With HSE, we obtain for the B-Co pair (B_Si–Co_i) in diamond cubic elemental silicon (Fd-3m) (charge 0, spin 1, about C3v symmetry, nucleus: Si with 1 B at 2.09 Å and 3 Si at 2.39 Å, 4.26 Å from the atom with the most spin) (remark: the isotropic part lacks core polarization) a weakest principal silicon-29 hyperfine coupling of 3.86 MHz, an intermediate-magnitude principal value of the ²⁹Si hyperfine tensor of 4.42 MHz and a ²⁹Si A-tensor eigenvalue of greatest magnitude of 4.42 MHz.